First-principles data

## interstitial H atom in amorphous InGaSnZnO of composition In:Ga:Sn:Zn = 2:1:1:2, EF = E_CBM, μ = ½E(H2)
HSE06 results
remark: a learned potential made the glass; not checked against measurements
formation energy standard deviation among defect sites, charge +1: 0.23 eV
SD over sites of the formation energy E_f in the -1 charge state (non-hydride configurations excluded at -1): 0.29 eV

## F on O's site in amorphous Ga-Zn oxide (Ga:Zn = 2:1), Fermi level at the conduction band minimum, against ½F2 and ½O2
HSE06 results
remark: a learned potential made the glass; not checked against measurements
formation energy standard deviation among defect sites, charge +1: 0.42 eV
formation energy standard deviation among defect sites, charge -1: 0.51 eV

## amorphous indium hafnium oxide (In:Hf = 5:1 in atomic ratio) with interstitial hydrogen, EF = E_CBM, μ = ½E(H2)
HSE06 results
remark: a learned potential made the glass; not checked against measurements
formation energy standard deviation among defect sites, charge +1: 0.18 eV
SD over sites of the formation energy E_f in the -1 charge state (non-hydride configurations excluded at -1): 0.31 eV

## O vacancy capturing one H in amorphous Ga-Sn-O (Ga:Sn = 1:1), Fermi level at Ec, μ referenced to ½E[O2] and ½E[H2]
DD-PBE0 results
remark: a learned potential made the glass; not checked against measurements
formation energy standard deviation among defect sites, charge +1: 0.33 eV

## O vacancy capturing one H in amorphous In-Sn-O (In:Sn = 5:1), Fermi level at Ec, μ referenced to ½E[O2] and ½E[H2]
HISS results
remark: a learned potential made the glass; not checked against measurements
formation energy standard deviation among defect sites, charge +1: 0.53 eV

## single hydrogen atom at an oxygen vacancy site in amorphous In-Ga-Sn oxide, cation ratio In:Ga:Sn = 4:1:1, Fermi level at Ec, μ referenced to ½E[O2] and ½E[H2]
HISS results
remark: a learned potential made the glass; not checked against measurements; some of its traps are shallow in r2SCAN, and may ionise in a larger cell; at some sites another trap is over 1 eV lower
formation energy standard deviation among defect sites, charge -1: 0.58 eV

## O vacancy capturing one H in amorphous Sn-Zn-O (Sn:Zn = 1:1), Fermi level at Ec, μ referenced to ½E[O2] and ½E[H2]
HSE06 (relaxed in HSE06) results
remark: a learned potential made the glass; not checked against measurements
formation energy standard deviation among defect sites, charge +1: 0.53 eV

## amorphous indium scandium oxide (In:Sc = 5:1 in atomic ratio) with interstitial hydrogen, EF = E_CBM, μ = ½E(H2)
r2SCAN results
remark: a learned potential made the glass; not checked against measurements; some of its traps are shallow in r2SCAN, and may ionise in a larger cell
formation energy standard deviation among defect sites, charge -1: 0.45 eV

## interstitial O in amorphous In-Ga oxide (In:Ga = 3:1), Fermi level at the conduction band minimum, against ½O2
r2SCAN results
remark: a learned potential made the glass; not checked against measurements, and a related check on crystals missed
formation energy standard deviation among defect sites, charge 0: 0.18 eV

## an O vacancy holding one H in amorphous Sn-Zn oxide (Sn:Zn = 2:1), Fermi level at the conduction band minimum, against ½O2 and ½H2
HSE06 (relaxed in HSE06) results
remark: a learned potential made the glass; not checked against measurements
formation energy standard deviation among defect sites, charge +1: 0.42 eV

## single hydrogen atom at an oxygen vacancy site in amorphous In-Ga-Mg oxide, cation ratio In:Ga:Mg = 1:1:1, Fermi level at Ec, μ referenced to ½E[O2] and ½E[H2]
HSE06 results
remark: a learned potential made the glass; not checked against measurements; some of its traps are shallow in r2SCAN, and may ionise in a larger cell
formation energy standard deviation among defect sites, charge -1: 0.59 eV

## O vacancy capturing one H in amorphous In-Al-O (In:Al = 2:1), Fermi level at Ec, μ referenced to ½E[O2] and ½E[H2]
HSE06 results
remark: a learned potential made the glass; not checked against measurements
formation energy standard deviation among defect sites, charge +1: 0.18 eV